At the r2SCAN on HSE06 geometries level, Ti substituting for Hf neighboring Zr substituting for Hf in monoclinic hafnium oxide (charge -2, spin 1, about C1 symmetry, nucleus: O with 3 Hf at 2.10 to 2.19 Å and 1 Ti at 2.25 Å, 2.25 Å from the atom with the most spin) shows a net spin on the atom (in its Voronoi cell) of 0.039 electrons.

According to DFT (r2SCAN), interfacial Mn in the Rh(111)/N-TiN(111) coincidence interface (N-terminated TiN) (Rh-site substitutional solute 1.0 Å off the interface plane, 1 solute per 1.00 nm², 16:13 surface-cell ratio, 13.9° in-plane rotation, TiN under -0.4% and -0.4% strain) (remark: not checked against measurements; an idealized interface, with no sites tried inside the TiN) has a segregation energy from a substitutional site in bulk Rh (negative if bound) of -0.28 eV.

According to DFT (r2SCAN), an O atom (bonded to 2 Ga and 1 Zn; 2.61 Å from the defect) at interstitial H (charge -1; as H on metal; nearest metals Ga at 1.6 Å, Zn at 1.8 Å, Ga at 2.8 Å, Ga at 2.9 Å and In at 3.1 Å) in amorphous indium gallium zinc oxide with an atomic ratio of In:Ga:Zn = 1:4:1 (remark: such values missed their lab check; a learned potential made the glass; usually not the lowest form at this charge; includes a lasting rearrangement of the glass) has a quadrupole coupling C_Q of ¹⁷O of 4.64 MHz and a field-gradient asymmetry η of 0.72.

According to DFT (r2SCAN), C on Al's site next to C on Al's site in α-Al2O3 (space group R-3c) (charge -2, Ci symmetry, atom: one of the defect's two C, with 1 C and 2 O as neighbours) has an on-site force constant (stiffest axis, with all other atoms held) of 99.7 eV/Å², an on-site force constant (middle axis, with all other atoms held) of 56.8 eV/Å² and an on-site force constant (softest axis, with all other atoms held) of 12.0 eV/Å².

At the hybrid DFT (HSE06) level, the H interstitial in boron nitride (space group F-43m) (M_tot = 0 μ_B at q = +1, M_tot = 1 μ_B at q = 0) (remark: from an extrapolated curve; such barriers missed their lab check, and real ones can be far lower) shows a classical capture barrier from the configuration-coordinate curves (electron capture at charge +1) of 0.31 eV.

At the PBE0-D3(BJ)//ωB97X-D3(BJ) level, the gas-phase ion-pair formation e⁻ + TeMe(NiPr2) → TeMe⁻ + NiPr2⁺ (rearranged) + e⁻ (remark: not checked against measurements) shows a thermochemical threshold energy at 0 K of 4.67 eV.

According to optB88-vdW//rev-vdW-DF2, the reaction Sc(Me-amd)Cp2* → Sc(Me-amd)(Cp)* + (Cp)* on Al/Sc-terminated Al3Sc(111) (Me-amd: N,N'-dimethylacetamidinate) (remark: this method puts whole depositions too far uphill) has a reaction energy (each species adsorbed separately) of -1.11 eV.

At the DFT (r2SCAN) level, an O atom (bonded to 2 In and 1 Zn; to 2 In and 2 Zn without the defect; 1.67 Å from the defect) at interstitial H (charge -1; as a hydroxyl; nearest metals Zn at 2.5 Å, Zn at 2.6 Å, Zn at 2.6 Å, Zn at 2.6 Å and In at 2.7 Å) in amorphous indium gallium zinc oxide with an atomic ratio of In:Ga:Zn = 1:1:2 (remark: such values missed their lab check; a learned potential made the glass; it may ionize in a larger cell; metals trap two of the electrons, and in HSE06 such forms are almost never as stable as charge +1; includes a lasting rearrangement of the glass) shows a quadrupole coupling C_Q of ¹⁷O of 2.65 MHz and a field-gradient asymmetry η of 0.85.

At the r2SCAN+rVV10 level, the band of the Si-O stretch of OH bonded to Hf and Si (mixed with the torsion of OH bonded to Si; 2 modes per cell) at the reacting site before the step Hf-O-H* + SiCl4 → Hf-O-SiCl3* + HCl (earlier: HfCl4 binds at O-H and loses Cl as HCl, then H2O replaces the grafted group's Cl with OH, releasing HCl (three times)) on alpha-cristobalite SiO2 (101) surface carrying 4.9 × 10¹⁴ single silanols/cm² (1.6 nm² per periodic cell) (remark: such values missed their lab check in r2SCAN+rVV10) shows a harmonic wavenumber of the band's lowest mode of 839 cm-1, a harmonic wavenumber of the band's highest mode of 857 cm-1, a harmonic wavenumber (as seen by a field normal to the surface) of 856 cm-1 and a harmonic wavenumber (as seen by a field parallel to the surface) of 841 cm-1.

At the hybrid DFT (HSE06) level, Ge substituting for Zn in cubic zinc sulfide (M_tot = 0 μ_B at q = +2, M_tot = 1 μ_B at q = +1) (remark: such barriers missed their lab check, and real ones can be far lower) shows a Marcus capture barrier (electron capture at charge +2) of 0.25 eV, a classical capture barrier from the configuration-coordinate curves (hole capture at charge +1) of 0.29 eV and a Marcus capture barrier (hole capture at charge +1) of 0.22 eV.

At the optB86b-vdW on r2SCAN geometries level, Mn substituting for Os in OsAl (space group Pm-3m) (chemical potentials bounded by the elemental phases or spontaneous vacancy formation, competing compounds not considered) (remark: not checked against measurements) shows a solution energy (Os-rich, Mn from bulk Mn) of 0.11 eV and a solution energy (Al-rich, Mn from bulk Mn) of -0.62 eV.

According to LAK ΔSCF on r2SCAN geometries, a Ga atom (with a share of the trapped electrons; neighbours O at 1.87, 1.94, 1.95 and 2.03 Å; nearest metal Ga at 2.47 Å; 4.9 Å from the defect) at interstitial H (charge -1; as a hydroxyl; nearest metals Ga at 2.3 Å, Zn at 2.4 Å, Ga at 2.6 Å, Ga at 3.1 Å and Zn at 3.2 Å) in Ga-Zn-O in the amorphous phase (Ga:Zn at. ratio 5:1) (remark: not checked against measurements; a learned potential made the glass; metals trap two of the electrons; without the cell's charged background, about 0.2 eV higher per unit of positive charge) has a core-level Ga 2p binding-energy shift (relative to its element's mean in the defect-free film) of -0.98 eV.

At the DFT (r2SCAN) level, Au at the Σ5 (001) twist grain boundary in fcc Cu (one solute atom per 0.64 nm²) (remark: this method missed its lab check) shows a segregation energy from a substitutional site in bulk Cu (negative if bound) (most stable site) of -0.55 eV.

At the r2SCAN (VASP) level, Pt_Au at the (111) CTB in gold (space group Fm-3m) shows a relaxation volume (far from the fault) of -2.9 Å³.

At the r2SCAN+rVV10//rev-vdW-DF2 level, the elementary step SiIN(CH3)2* + * → N(CH3)2* + SiI* on Si-terminated Mo5Si3(110) (remark: not checked against measurements) shows a reaction energy (each species adsorbed separately) of -0.41 eV.

According to PBE0-D3(BJ) on r2SCAN+rVV10 geometries, the reaction Si-O + HCl → Si-Cl + H-O of one molecule with one Si-O bond in a-HfSiO4 (one typical bond, r(Si–O) = 1.65 Å, CN(attacked Si) = 4 O, CN(leaving O) = 1 Si + 2 Hf, θ at O = 125°, 137° relative to the bond) (remark: barely checked against measurements; a learned potential made the glass; probably about 0.2 eV too low, to judge by coupled cluster on molecules; the search is unsure in glasses with a metal; the highest of 2 saddles; leaves out any barrier to the bond's final parting) has a transition-state energy (relative to the free gas and the empty glass) of 2.66 eV and an activation barrier (from the molecule's lowest state beside the bond) of 1.70 eV.